According to r2SCAN meta-GGA, orthorhombic Mg3RhIn2 in Cmmm has an abs. cross section per particle volume (small sphere in water, 400–700 nm) of 15 μm²/μm³ and an abs. cross section per particle volume (small sphere in water, 700–1350 nm) of 2.6 μm²/μm³.